Computed values

Compound; Symmetry; Theory; Average volume per atom [Å³ per atom]
H3NiY; Cmcm; r²SCAN; 9.3
Ba5Sn6O15; P-3m1; r2SCAN+rVV10; 16.2
SrSb2Te4; R-3m; r2SCAN+rVV10; 34.2
Ga3Ni8Ti; Pmma; r²SCAN; 11.5
YMnC2; Cmcm; r²SCAN; 12.1
Fe2NiO6Pd; R3; r2SCAN+U; 10.2
Na2PdP2; Cmcm; r2SCAN+rVV10; 20.8
Ge2MgSe4Sn; P-4m2; r2SCAN+rVV10; 23.2
Os4Al7Ge; P4mm; r²SCAN; 13.9
Cs2Au3; Immm; r2SCAN+rVV10; 35.0
AlLiN4SiW; R3m; r²SCAN; 9.9
Ag2CuO4; I41/a; r2SCAN+U; 14.2